First-principles data

Q: What does LAK on r2SCAN geometries give for an In atom (neighbours O at 2.15, 2.17, 2.19, 2.26 and 2.42 Å; H at 1.86 Å; nearest metal In at 3.28 Å; 1.86 Å from the defect) at interstitial H (charge -1; as H on metal; nearest metals In at 1.9 Å, In at 2.0 Å, Zn at 2.7 Å, In at 2.9 Å and In at 3.5 Å) in indium zinc oxide (amorphous, 5 In per 1 Zn) (remark: such values missed their lab check, which had only other elements; a learned potential made the glass; usually not the lowest form at this charge; includes a lasting rearrangement of the glass)?
A: The ¹¹⁵In nuclear quadrupole coupling constant (C_Q) is 235 MHz and the EFG tensor asymmetry is 0.54.

Task: estimate the PBEsol on rescaled r2SCAN geometries result for a freestanding 3.06-nm-thick (11-20)-oriented thin film of hexagonal tungsten carbide WC [#187] (at 300 K, for charge transport in the [0001] direction in a slab of 21 atomic planes) (remark: not checked against measurements; functionals differ widely on its moments).
Answer: Sharvin conductance per unit width with EF shifted by -0.2 eV 12.3 G₀/nm, Sharvin conductance per unit width with EF shifted by -0.1 eV 11.9 G₀/nm, Sharvin conductance per unit width with EF shifted by +0.1 eV 14.3 G₀/nm and Sharvin conductance per unit width with EF shifted by +0.2 eV 13.6 G₀/nm

Q: What does HSE give for Mn incorporated on the B sublattice in cubic BN [#216] (total spin moment of 4 μB in the 0 charge state and 5 μB in the -1 charge state) (remark: such values missed their lab check)?
A: The free-to-bound emission linewidth at 0 K (electron capture in charge state 0) is 0.61 eV and the free-to-bound emission linewidth at 0 K (hole capture in charge state -1) is 0.57 eV.

Q: What does LAK on r2SCAN geometries give for an O atom (bonded to 1 In and 3 Zn; 2.81 Å from the defect) at an O vacancy holding two H (charge +2; as one H on metal and a hydroxyl; the missing O was bonded to 3 In and 1 Zn; nearest metals In at 2.0 Å, Zn at 2.3 Å, In at 2.4 Å, In at 2.8 Å and Zn at 2.8 Å) in amorphous In-Ga-Zn oxide (In:Ga:Zn = 2:1:3) (remark: such values missed their lab check; a learned potential made the glass; the sign means little, as η is near 1)?
A: The ¹⁷O C_Q is 2.84 MHz.

Task: estimate the harmonic transition-state theory on optB88-vdW//rev-vdW-DF2 result for the reaction (CH3)2NNH2* → N(CH3)2* + NH2* on Ru(0001) precovered with 2.9 CH2CHCH2 per nm² (1.02 nm² cell) (remark: the same calculation in rev-vdW-DF2 missed its lab check on clean surfaces' barriers; may be too fast, as any rise to the separated fragments isn't counted).
Answer: log10 of the forward rate constant in s⁻¹ at 200 °C 9.3, log10 of the forward rate constant in s⁻¹ at 300 °C 10.0 and log10 of the forward rate constant in s⁻¹ at 400 °C 10.4

Task: estimate the TASK result for V_O with 2 N substituting for 2 adjacent O, near the amorphous ZrO2/amorphous Al2O3 interface (in the amorphous Al2O3, 0.1 Å away from interface 1) (remark: one site in one model; a metastable level in HSE06; the defect moves or rebonds away from this site; includes a wider rearrangement of the stack; the same calculation in HSE06 missed its lab check).
Answer: +1/0 CTL referenced to the VBM of amorphous ZrO2 1.67 eV, 0/-1 CTL referenced to the VBM of amorphous ZrO2 4.02 eV and -1/-2 CTL referenced to the VBM of amorphous ZrO2 3.96 eV

Q: What does r²SCAN give for F_i at the core of the vacancy-type Frank partial dislocation in cubic Si [#227] (Burgers vector 1/3⟨111⟩, line along ⟨110⟩, fault plane (111), core structure: 5/7 ring, with every atom fourfold, one defect per 15.4 Å of line) (remark: this method missed its lab check)?
A: The dislocation binding energy for a Fermi level 0.15 eV above the valence band maximum, positive if attractive is 1.21 eV and the dislocation binding energy for a Fermi level 0.54 eV above the valence band maximum, positive if attractive is 1.28 eV.

Task: estimate the PBEsol on HSE06 geometries result for La incorporated on the Hf sublattice complexed with Ta incorporated on the Hf sublattice in orthorhombic hafnium oxide HfO2 [#29] (charge +1, spin 1/2, about C1 symmetry, nucleus: Ta with 7 O at 1.93 to 2.24 Å, part of the defect, 5.1 Å from the atom with the most spin) (remark: a lower, rearranged state exists; the electron may be partly the host's own).
Answer: spin density integrated over the atom's Voronoi cell 0.000 electrons

Q: What does r2SCAN molecular dynamics give for the recoil ejection of H2O from the surface of hydroxylated monoclinic ZrO2(-111), with 2.3 terminal OH, 2.3 bridging OH and 2.3 H2O per nm² (1.494 eV center-of-mass recoil of H2O along the outward normal, with its O atom 0.23 Å below the highest atom and 1 O-Zr bond to the substrate, cell area 1.33 nm², T = 0 K, one trajectory) (remark: may be off, as the trajectory didn't conserve energy well)?
A: The maximum attractive force on the departing H2O is 0.97 eV/Å, the distance risen by the H2O when the restoring force peaks is 0.50 angstrom, the ejection angle from the surface normal as the H2O clears the surface is 22 degrees, the lateral kinetic energy of H2O as it clears the surface is 0.04 eV, the kinetic energy of the H2O group about its centre of mass as it comes free is 0.00 eV and the instantaneous kinetic energy of the substrate atoms as the H2O breaks clear is 0.08 eV.

Q: What does r²SCAN give for B1-phase GaN with Li occupying 8.33% and Hf occupying 16.7% of cation sites (fully relaxed, single Ga36Hf8Li4N48 SQS) (remark: the same calculation in HSE06 missed its lab check)?
A: The calculated energy band gap (counting any defect levels) is 2.11 eV.

Task: estimate the RPBE on r2SCAN+rVV10 geometries result for wurtzite Al0.86B0.14N(0001) sandwiched between short-circuited Ru(0001) electrodes (film thickness 8 cation layers, ordered zigzag chains of the minor cation, hcp Ru constrained to the film's in-plane lattice, one domain) (remark: the same calculation in r2SCAN+rVV10 missed its lab check; an interface reacted; includes any change in the interface's bonding).
Answer: ΔφBn on switching P from pointing toward the electrode to pointing away from it -0.63 eV

Task: estimate the DD-PBE0 on HSE06 geometries result for Sc on Hf's site next to Si on Hf's site in HfZrO4 [Pc] (polar orthorhombic phase, Hf and Zr in alternate (001) planes, charge 0, spin 1/2, about C1 symmetry, nucleus: O with 1 Sc at 2.04 Å, 1 Zr at 2.10 Å and 1 Hf at 2.17 Å, 2.93 Å from the atom with the most spin) (remark: a lower, rearranged state exists).
Answer: Fermi contact hyperfine coupling a_iso of ¹⁷O -4.45 MHz, anisotropic ¹⁷O hyperfine coupling constant b (A∥ = a + 2b) -3.83 MHz, CQ(¹⁷O) 1.35 MHz and spin density integrated over the atom's Voronoi cell 0.021 electrons

Q: What does r2SCAN+rVV10 give for the reaction Zr* + 4 F* + Ga(NMe2)3(g) → Zr vacancy + ZrF3(NMe2)(g) + GaF(NMe2)2(g) at a top Zr atom (originally bonded to 6 F) on amorphous ZrF4 (1.39 nm² cell) (remark: this method missed its lab check on which materials etch; one site of one small amorphous model)?
A: The ΔE_rxn per atom removed (overall reaction) is 3.37 eV.

Q: What does GGA-PBEsol give for La/Ta co-substituted Pca2₁ HfO2 (La on 6.25% of cation sites, Ta on 6.25% of cation sites) (lattice-matched to the polar phase's (001) plane under -2% biaxial strain, own minimum-energy orientation, cation disorder from a single Hf28La2Ta2O64 SQS) (remark: not checked against measurements)?
A: The pseudocubic short-axis length is 4.955 angstrom, the intermediate pseudocubic lattice constant is 5.146 angstrom and the longest pseudocubic axis is 5.272 angstrom.

Q: What does ωB97X-D3(BJ) give for the transition state of the gas-phase protolysis TiF4 + CH3SH → Ti(CH3S)F3 + HF (singlet path)?
A: The length of the forming H–F bond is 1.15 angstrom and the Mayer bond order of the incipient H···F bond is 0.45.

Q: What does PBEsol on r2SCAN geometries give for an K atom occupying an Ta site in amorphous TaC (average over sites) (remark: not checked against measurements; a learned potential made the glass)?
A: The substitutional defect formation energy (bulk K and bulk Ta reservoirs) is 4.64 eV.

Q: What does RPBE//rev-vdW-DF2 give for the reaction Ni(Me-amd)2(g) + 3/5 Si2H6(g) → Ni(s) + 6/5 [CH3][N]1[SiH]2[N]([CH3])[C]12[CH3](g) + 4/5 C2H6(g) + 8/5 CH2NH(g) (Me-amd: N,N'-dimethylacetamidinate) (remark: this method missed its lab check, putting depositions too far uphill)?
A: The ΔEel for the reaction is -0.02 eV, the thermodynamic driving force as ΔG of reaction at 200 °C, each gas at 1 bar is -1.51 eV, the thermodynamic driving force as ΔG of reaction at 300 °C, each gas at 1 bar is -1.83 eV and the thermodynamic driving force as ΔG of reaction at 400 °C, each gas at 1 bar is -2.14 eV.

Task: estimate the HSE result for migration of the Ru interstitial in theta-Al2O3 (path: the lowest for long-range travel along one line, charge +1) (remark: a doubtful electronic state; not checked against measurements).
Answer: migration energy 0.61 eV and ΔVm (> 0 if the migration barrier rises under compression) 2.1 Å³

Task: estimate the GGA-PBEsol result for randomly placed Nb atoms on Al sites in Al [Fm-3m] (12.0 per 100 lattice sites).
Answer: minimum Nb–Nb nearest-neighbor distance 2.78 angstrom, smallest separation between any niobium atom and its nearest aluminum neighbour 2.71 angstrom and minimum Al–Al nearest-neighbor distance 2.69 angstrom

Q: What does HSE06 on r2SCAN geometries give for a Ga atom (bonded to 5 O; 3.12 Å from the defect) at interstitial H (charge -1; as H on metal; nearest metals Ga at 1.6 Å, Ga at 1.7 Å, Ga at 2.7 Å, Ga at 3.1 Å and Ga at 3.1 Å) in indium gallium oxide (amorphous, 1 In per 5 Ga) (remark: such values missed their lab check; a learned potential made the glass; usually not the lowest form at this charge)?
A: The gallium-71 quadrupolar coupling C_Q is -14.8 MHz.

Task: estimate the rev-vdW-DF2 result for Al(CH3CH(CH2)CH3)3 adsorbed on Al-terminated θ-CuAl2(001) precovered with 1.6 dmap per nm² (1.83 nm² cell, dmap: 1-dimethylamino-2-propoxide) (remark: the layer rearranges into a higher form than its reference, and a lower one may exist; an adsorbed state may be short-lived; it may split as it lands).
Answer: work function shift upon adsorption 0.79 eV

Task: estimate the r2SCAN+rVV10//rev-vdW-DF2 result for the reaction of adsorbed MoO2Br2 with adsorbed SiCl3 to adsorbed MoO2Br and adsorbed SiBrCl3 on Mo/Si-terminated tetragonal MoSi2(110) (remark: the same calculation in rev-vdW-DF2 missed its lab check).
Answer: activation energy relative to the separately adsorbed reactants 0.80 eV

Q: What does HSE06 on r2SCAN geometries give for an O atom (bonded to 3 Ga and 1 Zn; 2.89 Å from the defect) at an O vacancy (charge +2; the missing O was bonded to 1 In, 2 Ga and 1 Zn; nearest metals In at 2.4 Å, Ga at 2.5 Å, Zn at 2.7 Å, Ga at 2.8 Å and Zn at 3.2 Å) in a-In–Ga–Zn–O with cation ratio In:Ga:Zn = 1:4:1 (remark: such values missed their lab check; a learned potential made the glass; includes a lasting rearrangement of the glass)?
A: The ¹⁷O C_Q is -3.33 MHz.

Q: What does HSE give for O-vacancy defect near the interface between GeO2 and Ge(111) (3.6 Å from interface 1 in a-GeO2, coordinated by 2 Ge) (remark: one site in one model; one charge is only metastable; this method missed its lab check)?
A: The 0/-2 CTL referenced to the VBM of amorphous GeO2 is 4.80 eV, the separation between the amorphous GeO2 conduction-band edge and the 0/-2 trap level, EC − Et is 0.39 eV, the energy of the -1/-2 charge transition level above the valence-band maximum of germanium is 1.19 eV, the separation of the Ge conduction-band bottom from the -1/-2 charge-state transition level, E_CBM − ε is -0.53 eV, the -1/-2 CTL referenced to the VBM of amorphous GeO2 is 4.60 eV and the separation between the amorphous GeO2 conduction-band edge and the -1/-2 trap level, EC − Et is 0.59 eV.